Calculations on S1 Se3 Zn4 (space group P3m1) ((0001) plane strained biaxially by -0.5%) with GGA-PBEsol yield a static k value of 9.7.
With r²SCAN, we obtain for Ru1 W3 (space group Pm-3n) (constrained to the Ta$_{3}$Ru lattice) an average nearest-neighbour interatomic distance of 2.646 Å and a ⟨d$_{NN}$⟩ (W site, 14-fold coordination) of 2.987 Å.
Calculations on Ba2Ga2TaNbO10 (space group P-1) (+2.4% biaxial strain in the (001) plane, other dimensions held) with GGA-PBEsol yield a static k value of 32.2.
Calculations on Ga4 Hg1 P4 S1 (space group R3m) with r²SCAN yield a direction-averaged hole mass m$_{h}$ (harmonic mean) of 0.241 mₑ.
With GGA-PBEsol, we obtain for CsKH2S2 (space group Pm) (remark: doubtful) a direction-averaged hole mass m$_{h}$ (harmonic mean) of 0.934 mₑ.
With r²SCAN, we obtain for C2 N1 V1 W2 (space group Amm2) (constrained to the NbW$_{2}$C$_{2}$N lattice) an average DOS within approximately ±0.2 eV of the Fermi level of 0.123 states/eV per atom, a directionally averaged bare plasma frequency of 1.906 eV and a (ρλ)_avg over directions of 55.70 10⁻¹⁶ Ω m².
With WC, we obtain for Si1 Sn1 (space group P-6m2) (under an applied pressure of 1.5 GPa) (remark: doubtful: the gap is so narrow that the bands may be crossed or inverted) a calculated VBM–CBM gap of 0.10 eV.
Measurements on Mg0.5Zn0.5O (alloy) find a band gap of 4.5 eV (film, metastable solid solution). With GW (G₀W₀@r²SCAN), we obtain for Mg1 O2 Zn1 (space group P-4m2) (under an applied pressure of 3 GPa) a calculated VBM–CBM gap of 4.23 eV.
Calculations on Ag2 K2 S4 Th1 (space group C2/m) with rev-vdW-DF2 (remark: doubtful: it includes the strain energy of another functional's geometry) yield a ΔE$_{f}$ of -1.29 eV per atom.
Calculations on Au2 Ru1 Zr1 (space group P4/mmm) with PET-OMat-S (machine-learned potential) yield a lowest zone-centre optic mode frequency (negative when imaginary) of 87.53 1/cm.
With r²SCAN, we obtain for In2 Te5 (space group I4/m) ((001) plane strained biaxially by -1.5%) a lowest zone-centre optic mode frequency (negative when imaginary) of 45.50 1/cm, an average ε$_{∞}$ of 12.01 and a n$_{∞}$ (orientational average) of 3.466.
With PET-MAD-S 1.6 (machine-learned potential), we obtain for Al2AsSb (space group I-42d) (+2.4% biaxial strain in the (001) plane) a V/N of 26.7 Å^3/atom.